DFT results

| Compound | Space group | System | Method | Calculated band gap [eV] |
|---|---|---|---|---|
| rhombohedral Zr6NbN7 | No. 166 | (0001)-plane biaxial strain: -1.5% | PBEsol | 0.0 |
| monoclinic AgAlSeTe | No. 9 | (001)-plane biaxial strain: -3.6% | PBE | 1.1 |
| monoclinic Ag6GeWS8 | No. 6 | - | PBE | 0.8 |
| rhombohedral PbHf4C3Ge2 | No. 160 | under 6 GPa | r²SCAN+rVV10 | 0.0 |
| tetragonal W6IrPt | No. 123 | - | PBE | 0.0 |
| TaNbCN | P3m1 | -1.2% biaxial strain in the (10-10) plane | revPBE | 0.0 |
| cubic K2VNbO6 | No. 225 | cell parameters taken from K2TaNbO6 | SCAN | 0.7 |
| Bi2RuAlO6 | C2/m | - | WC | 0.0 |
| Bi2ScAlO6 | P4/mmm | at 2 GPa | PW91 | 0.8 |
| monoclinic Ti3VC2N2 | No. 8 | (001)-plane biaxial strain: -2.4% | PBEsol | 0.0 |
| FeSn2 | Fmmm | - | r2SCAN | 0.0 |
| cubic Hf3VC4 | No. 221 | - | r2SCAN | 0.0 |